Simulation summary

With HSE06, we obtain for an Al–Sr defect pair (Al_Hf–Sr_Hf) in monoclinic HfO₂ (remark: the host may rearrange around Al_Hf–Sr_Hf(0); the host may rearrange around Al_Hf–Sr_Hf(-1)) an acceptor ionization energy (0/-1) of 0.63 eV and a (0/-1) level's depth below the conduction band minimum of 5.05 eV. Calculations on substitutional Ba on the Si site (Ba_Si) in 4H-SiC (site at 0 0 0, multiplicity 2, Wyckoff letter a) with DD-RSH-CAM yield a (+2/+1) level relative to the valence band maximum of 0.74 eV, a (+2/+1) level's depth below the conduction band minimum of 2.62 eV, a (+1/0) level relative to the valence band maximum of 1.33 eV, a donor ionization energy (+1/0) of 2.03 eV, an acceptor ionization energy (0/-1) of 1.64 eV and a (0/-1) level's depth below the conduction band minimum of 1.72 eV.